Simulation summary

compound & case & theory & remark & result \\
\hline
hydrogen-passivated Si(100)-2×1 surface with one H bonded to each dimer Si atom & reaction Si-H* + Ga(NMe2)3 → Si-Ga(NMe2)2* + HNMe2 (ligand exchange on a hydrogen-ended surface), simulation cell of area 1.18 nm² & transition-state theory on HSE06-D3(BJ)//r2SCAN+rVV10 with a ωB97M-V cluster correction & not checked against measurements & base-10 logarithm of the forward reaction rate constant (s⁻¹) from the adsorbed complex at 100 °C 1.7; base-10 logarithm of the forward reaction rate constant (s⁻¹) from the adsorbed complex at 200 °C 4.1; base-10 logarithm of the forward reaction rate constant (s⁻¹) from the adsorbed complex at 300 °C 5.7; base-10 logarithm of the forward reaction rate constant (s⁻¹) from the adsorbed complex at 400 °C 6.8 \\
OH-terminated α-cristobalite SiO$_2$(101) with 4.9 OH nm⁻² as single silanols & reaction O-Nb(OEt)4* + H2O → O-Nb(OH)(OEt)3* + EtOH (co-reactant's ligand exchange; following O-H* + Nb(OEt)5 → O-Nb(OEt)4* + EtOH; the grafted Nb is bonded to one O and one OH of the surface), simulation cell of area 1.63 nm² & transition-state theory on HSE06-D3(BJ)//r2SCAN+rVV10 & r2SCAN+rVV10 missed its lab check on barriers; the products lie above the transition state & base-10 logarithm of the forward reaction rate constant (s⁻¹) from the adsorbed complex at 100 °C 10.2; base-10 logarithm of the forward reaction rate constant (s⁻¹) from the adsorbed complex at 200 °C 10.6; base-10 logarithm of the forward reaction rate constant (s⁻¹) from the adsorbed complex at 300 °C 11.0; base-10 logarithm of the forward reaction rate constant (s⁻¹) from the adsorbed complex at 400 °C 11.2 \\
bare β-Si3N4(0001) & reaction Ti(NMe2)3* → Ti(NMe2)2* + NMe2* (further dissociation; following Ti(NMe2)4 → Ti(NMe2)3* + NMe2*; the grafted Ti is bonded to three N of the surface), simulation cell of area 1.50 nm² & transition-state theory on r2SCAN+rVV10 & not checked against measurements; the saddle may be that of another motion & log10 k$_{forward}$ in s⁻¹ out of the initial state at 100 °C 4.7; log10 k$_{forward}$ in s⁻¹ out of the initial state at 200 °C 6.4; log10 k$_{forward}$ in s⁻¹ out of the initial state at 300 °C 7.6; log10 k$_{forward}$ in s⁻¹ out of the initial state at 400 °C 8.4 \\
otherwise H-covered Si(001)-2×1, with its top layer of Ge & reaction GeH2C4H9* → GeH3* + CH2C(CH3)2(g) (β-hydride elimination; the group's β H atom goes to the Ge atom that bore the alkyl) at the two atoms of one dimer (Ge-GeH2C4H9 and Ge-H), simulation cell of area 2.36 nm² & transition-state theory on rev-vdW-DF2//r2SCAN+rVV10 & not checked against measurements & log₁₀[k(400 °C)/s⁻¹] for the barrier-crossing step -9.0; log₁₀[k(600 °C)/s⁻¹] for the barrier-crossing step -3.8; log₁₀[k(800 °C)/s⁻¹] for the barrier-crossing step -0.5; log₁₀[k(1000 °C)/s⁻¹] for the barrier-crossing step 1.7 \\